Simulation summary

compound; space group; case; functional; remark; result
BaIrO₃; P6₃mc; -; DFT-r2SCAN; -; density of states within about 0.2 eV of the Fermi level 0.492 states/eV per atom
InMg₅ (100) surface; Amm2; 6.5 Å film; DFT-PBEsol; -; surface energy 0.8 J/m2
PbSSeSn (010) surface; Cm; 8.5 Å film; HISS; -; computed band gap 1.7 eV
FeV₂W; Fm3̄m; -; SG4; -; lowest optical phonon at the zone centre (negative if imaginary) 235.0 cm⁻¹
zinc-blende CdSe; F-43m; In substituting for Cd, 1 in 16; DFT-PBEsol; -; "lattice constant a 6.112 Å; mean distance from the doped site to its 4 nearest neighbours 2.698 Å; change in volume per atom 1.103 %"
A15 V3Pd; Pm-3n; -; WC; -; density of states within about 0.4 eV of the Fermi level 1.360 states/eV per atom
Mg5HfAu6; C2/m; (100) surface, 20.9 Å film; DFT-r2SCAN; -; "mean distance to the nearest neighbour 2.820 Å; distance between the film's outermost nuclei 18.76 Å; shortest distance between two atoms 2.771 Å"
CaP₄; P2₁/c; -; BLYP; -; hole mass (harmonic mean over directions) 0.569 m_e
S₈SnTaW₂; P3m1; -; DFT-HSE06; -; density of states within about 0.4 eV of the Fermi level 0.173 states/eV per atom
In₂PdRh; P4/mmm; neutral interstitial C, 32-atom cell, from the pure elements; DFT-PBEsol; -; formation energy 3.4 eV
BCo (110) surface; Pnma; 6.5 Å film; DFT-r2SCAN; -; electron affinity 5.1 eV
ordered Na₀.₅Li₀.₅In₀.₅Ga₀.₅S₂; I4̄; -; DFT-r2SCAN; doubtful: the cell and its end members may not have kept one structure; energy of mixing from Li2InGaS4 and Na2InGaS4 in the I-4 structure 25.19 meV/atom